orthorhombic LiTcO4 in Cmcm
functional: mTASK
me*: 2.32 mₑ